DFT results

PBE+D3(BJ) gives MoNb3S5Se3 (Cm) a mean distance from the Nb site to its 6 nearest neighbours of 2.513 Å.

DFT-PBE predicts that GaAlCdS4 (P2) (+2% uniaxial strain along [100], other dimensions held) has an energy relative to the unstrained cell of 1.244 meV/atom and a uniaxial stress, positive in tension of 1.078 GPa.

DFT-PBE gives ordered In0.5Ga0.5P0.5As0.5 (Pmn2_1) (+2% biaxial strain in the (001) plane, other dimensions held) an energy relative to the unstrained cell of 7.710 meV/atom and a mean in-plane stress, positive in tension of 2.358 GPa.

DFT-PBEsol gives NiCoB (Fmmm) (at 16 GPa) a net magnetic moment of 0.1 μB per atom.

rigid-ion Morse (force field) gives MgZnO2 (P3m1) (-3% uniaxial strain along [11-20]) an energy relative to the unstrained cell of 3.295 meV/atom and a uniaxial stress, positive in tension of -3.050 GPa.

DFT-r2SCAN predicts that ordered K0.5Na0.5NbO3 (R3m) (+2.4% shear strain between [0001] and [1-100]) (remark: doubtful) has a hole mass (harmonic mean over directions) of 1.623 m_e.

DFT-PBEsol gives ScBN2 (I4_1/amd) (at 5 GPa) a volume of 9 Å³ per atom.

optB88-vdW predicts that VZr2HfO8 (I-42m) has a largest spin moment on one atom of 0.914 μB.